DFT results

With DFT-r2SCAN, we obtain for AlGa6Mg2 (Amm2) a number of electrons in occupied 4s states per Ga atom of 1.3, an E_F-referenced center of mass of the occupied Ga 4s partial DOS of -5.60 eV, a number of electrons in occupied 4p states per Ga atom of 2.1, an E_F-referenced center of mass of the occupied Ga 4p partial DOS of -3.87 eV, a number of electrons in occupied 3p states per Al atom of 2.1 and an E_F-referenced center of mass of the occupied Al 3p partial DOS of -4.18 eV. Calculations on Ba6Rh2Ag (C2/m) with DFT-r2SCAN yield a number of electrons in occupied 5p states per Ba atom of 6.0, an E_F-referenced center of mass of the occupied Ba 5p partial DOS of -14.10 eV, a number of electrons in occupied 4d states per Rh atom of 9.1, an E_F-referenced center of mass of the occupied Rh 4d partial DOS of -1.85 eV, a number of electrons in occupied 4d states per Ag atom of 9.9 and an E_F-referenced center of mass of the occupied Ag 4d partial DOS of -4.77 eV. With DFT-r2SCAN, we obtain for Co4Ti3Ge4 (Immm) a number of electrons in occupied 3d states per Ti atom of 2.9, an E_F-referenced center of mass of the occupied Ti 3d partial DOS of -2.01 eV, a number of electrons in occupied 3d states per Co atom of 7.9, an E_F-referenced center of mass of the occupied Co 3d partial DOS of -2.13 eV, a number of electrons in occupied 4s states per Ge atom of 1.4 and an E_F-referenced center of mass of the occupied Ge 4s partial DOS of -9.63 eV. Calculations on La6Ir2In (C2/m) with DFT-r2SCAN yield a number of electrons in occupied 5d states per La atom of 2.2, an E_F-referenced center of mass of the occupied La 5d partial DOS of -1.74 eV, a number of electrons in occupied 4f states per La atom of 0.2, an E_F-referenced center of mass of the occupied La 4f partial DOS of -1.61 eV, a number of electrons in occupied 5d states per Ir atom of 7.9 and an E_F-referenced center of mass of the occupied Ir 5d partial DOS of -2.73 eV. With r²SCAN+U, we obtain for CrScO4 (C2221) a number of electrons in occupied 3d states per Sc atom of 1.1, a scandium 3d band centre (filled states only, valence band top at zero) of -4.70 eV, a number of electrons in occupied 3d states per Cr atom of 3.9, a chromium 3d band centre (filled states only, valence band top at zero) of -5.03 eV, a number of electrons in occupied 2p states per O atom of 4.8 and an oxygen 2p band centre (filled states only, valence band top at zero) of -4.18 eV. With DFT-r2SCAN, we obtain for TiK2F8 (C2/m) a number of electrons in occupied 3p states per K atom of 6.0, a potassium 3p band centre (filled states only, valence band top at zero) of -9.14 eV, a number of electrons in occupied 3d states per Ti atom of 1.8, a titanium 3d band centre (filled states only, valence band top at zero) of -2.31 eV, a number of electrons in occupied 2p states per F atom of 5.4 and a fluorine 2p band centre (filled states only, valence band top at zero) of -1.43 eV. Calculations on MnAs2S4 (C2/m) with r²SCAN+rVV10 yield a number of electrons in occupied 3d states per Mn atom of 5.3, a manganese 3d band centre (filled states only, valence band top at zero) of -2.73 eV, a number of electrons in occupied 4s states per As atom of 1.9, an arsenic 4s band centre (filled states only, valence band top at zero) of -10.63 eV, a number of electrons in occupied 4p states per As atom of 2.6 and a number of electrons in occupied 3p states per S atom of 4.6. Calculations on PbMgSn2Br8 (P2/m) with r²SCAN+rVV10 yield a number of electrons in occupied 6s states per Pb atom of 2.0, a lead 6s band centre (filled states only, valence band top at zero) of -7.07 eV, a number of electrons in occupied 6p states per Pb atom of 1.4, a number of electrons in occupied 5s states per Sn atom of 2.0, a tin 5s band centre (filled states only, valence band top at zero) of -5.04 eV and a number of electrons in occupied 5p states per Sn atom of 1.4.